compound	space group	case	method	remark	result
polar Pca2₁ phase of HfO2 with 6.25 cat.% Ca and compensating vacancies on 3.12% of O sites	-	Hf30Ca2O62 SQS (one configuration), (111) film strained biaxially by 0%, collective polarization reversal with role reversal of polar and spacer layers	GGA-PBEsol	not checked against measurements	switching barrier 65.0 meV per formula unit; energy of the reversed state relative to the start, with the dopants left in place 44.7 meV per formula unit; spontaneous polarization (half the charge switched along c) 47.2 μC/cm²
boron phosphide	F-43m, cubic	Be substituting for B at the (111) coherent twin boundary, twinned by rotation, not reflection, net charge -1	r2SCAN (VASP)	not checked against measurements; uncertain by about 0.005 eV from the potential step across the fault	segregation energy (on the site nearest the fault plane, negative if bound, from the side of the polar fault on which the guest's energy is lower) -0.026 eV; segregation energy (on the lowest site near the fault, negative if bound, from the side of the polar fault on which the guest's energy is lower) -0.050 eV
(Sc, P)-codoped t-HfO2 (P42/nmc) with dopants on 3.12% and 3.12% of cation sites, respectively	-	fully relaxed, single Hf30ScPO64 SQS	DFT-LDA	the same calculation in r2SCAN+rVV10 missed its lab check; the cell is held, and may deform if free; linear only in small fields	mean static permittivity (at fixed strain) 43.6; lowest principal static permittivity (at fixed strain) 23.9; middle principal static permittivity (at fixed strain) 52.4; highest principal static permittivity (at fixed strain) 54.5
β-Si3N4(0001) with 6.0 OH and 6.0 NH per nm²	-	band of the antisymmetric Si-C stretch of CH3 bonded to Si (mixed with the rock of CH3 bonded to Si; one mode per cell) at the reacting site after the step O-H* + SiMe3(NMe2) → O-SiMe3* + HNMe2, 1.5 nm² cell	r2SCAN+rVV10	not checked against measurements; the product may have lower forms	infrared intensity (per cell, field normal to the surface) 1.8 km/mol
In-Ga-Zn oxide (amorphous, 2:1:3 metal atomic ratio)	-	90 O atoms, defect-free, melt-quenched sample 4	r²SCAN	such values missed their lab check; a learned potential made the glass	mean size of the quadrupole coupling C_Q of ¹⁷O (over all) 3.15 MHz; mean size of the quadrupole coupling C_Q of ¹⁷O (over the 28 bonded to 3 metals) 4.43 MHz; mean size of the quadrupole coupling C_Q of ¹⁷O (over the 59 bonded to 4 metals) 2.59 MHz; mean size of the quadrupole coupling C_Q of ¹⁷O (over the 3 bonded to 5 metals) 2.03 MHz
an O vacancy with added H near the interface of amorphous ZrO2 on amorphous Al2O3	-	0.1 Å into the amorphous Al2O3 from interface 1	HISS	one site in one model; the glass itself may hold the carrier; the same calculation in HSE06 missed its lab check	transition level above valence band of amorphous ZrO2 (0/-1) 5.38 eV
wurtzite GaN alloyed with Be and Ti at 8.33% and 8.33% of the cation sites, respectively	-	zero stress, one Ga40Be4Ti4N48 SQS supercell, coherent switching path through the planar layered-hexagonal structure	GGA-PBEsol	the same calculation in r2SCAN+rVV10 missed its lab check; real films switch at far lower fields	intrinsic coercive field from the path's steepest slope (forward) 29.6 MV/cm; intrinsic coercive field from the path's steepest slope (backward) 28.4 MV/cm
surface dissociation AlH(N(CH3)2)* → AlH* + N(CH3)2* on RuAl(110) with Al/Ru termination	-	-	harmonic transition-state theory on optB88-vdW//rev-vdW-DF2	the same calculation in rev-vdW-DF2 missed its lab check on barriers	log10 of the forward rate constant in s⁻¹ (200 °C) 0.6; log10 of the forward rate constant in s⁻¹ (300 °C) 2.4; log10 of the forward rate constant in s⁻¹ (400 °C) 3.7; log10 of the backward rate constant in s⁻¹ (300 °C, per site at unit coverages) 9.9
Zn2SnO4 (P4122), with 12.5% of Zn replaced by Hf (3.1 × 10^21 cm^-3)	-	neutral dopants periodically arranged on sites of symmetry 1 with 6-fold oxygen coordination, undoped lattice constants from r2SCAN, SOC omitted	r²SCAN	not checked against measurements; another form is close in energy, and other methods may prefer it	calculated mean energy of the second-lowest impurity band in the gap (above the valence band edge) 2.40 eV; calculated bottom of the second-lowest impurity band in the gap (above the valence band edge) 1.43 eV; calculated top of the second-lowest impurity band in the gap (above the valence band edge) 2.80 eV; filling of the second-lowest impurity band in the gap 100 %; share on Hf of the second-lowest impurity band in the gap 2 %; share on Hf's neighbors of the second-lowest impurity band in the gap 39 %
aqueous [Ca(H2SiO4)(H2O)6]	-	capped octahedral, singlet, ligand bound by 1 O, protonated at O ×2; ligand, in any protonation state: silicate	ωB97M-V/SMD//B3LYP-D4 with 12 explicit outer waters	-	total intrinsic atomic orbital charge on the outer waters -0.06 e
gaseous Ru(acac)2(NH2)2(CO)	-	acac: acetylacetonate	ωB97X-D3(BJ)	a species has a lower, rearranged form	dipole moment 3.96 D
a-Al2O3 (7.2 OH/nm²)	-	N atom (in C16H41N4Ta; bonded to H, 2 C and Ta; donating an H bond to O) of reacted Ta(NtBu)(NEt2)3 (turned into C16H41N4Ta (with H2 from the slab, on O)), surface concentration Γ = 0.45 nm⁻²	PBEsol ΔSCF on r2SCAN+rVV10 geometries	its lab check passed, but had no case like this; one small patch, and a learned potential made the glass; the surface is metastable, as it has a lower form; other products may be lower	core-level N 1s binding energy (from the vacuum level of the adsorbate-free surface, calibrated to one measured line) 404.28 eV
MgZnO2 in space group Pmc2₁ with 3.12% Mo substitution on the Mg sublattice, 6.6×10²⁰ cm⁻³	-	ordered alloy, periodic array of neutral dopants, at the undoped r2SCAN lattice, site symmetry 1, no spin-orbit coupling	r²SCAN	not checked against measurements; another form is close in energy, and other methods may prefer it	share of the conduction band edge on Mo 18 %; spin splitting of the conduction band edge (minority minus majority) 0.131 eV
amorphous La2Hf2O7	-	reaction Hf-O + H2O → Hf-OH + H-O of one molecule with one Hf-O bond, at one 2.03 Å bond picked for a low transition state, with the attacked Hf bonded to 6 O, and the leaving O to 1 Hf and 3 La at angles of 87°, 95° and 96° to the bond	r2SCAN+rVV10	this method missed its lab check on reaction energies; a learned potential made the glass; other bonds change too; the search is unsure in glasses with a metal; the molecule falls apart with no barrier; the attacked bond doesn't fully break; the energy may include a settling of the glass	free energy of reaction (each gas at 1 bar, 25 °C) -0.05 eV; free energy of reaction (each gas at 1 bar, 400 °C) 0.58 eV; free energy of reaction (each gas at 1 bar, 900 °C) 1.38 eV
protonolysis reaction SiI(CH3)3(g) + HI(g) → SiI2(CH3)2(g) + CH4(g)	-	-	transition-state theory with Eckart tunneling on r2SCAN-D4//ωB97X-D3(BJ)	the same calculation in ωB97M-V missed its lab check on rates	log10 of the rate constant in cm³ molecule⁻¹ s⁻¹ (100 °C, high-pressure limit) -33.2; log10 of the rate constant in cm³ molecule⁻¹ s⁻¹ (200 °C, high-pressure limit) -29.0; log10 of the rate constant in cm³ molecule⁻¹ s⁻¹ (300 °C, high-pressure limit) -26.3; log10 of the rate constant in cm³ molecule⁻¹ s⁻¹ (400 °C, high-pressure limit) -24.4
hafnium silicate	I41/amd, tetragonal	phosphorus–phosphorus defect pair (P_Si–P_Si), charge -1, spin 1/2, about C1 symmetry, nucleus: P with 4 O at 1.68 to 1.74 Å and 1 P at 2.23 Å, part of the defect and with the most spin	r2SCAN on HSE06 geometries	this charge is never the stable one	net spin on the atom (in its Voronoi cell) 0.448 electrons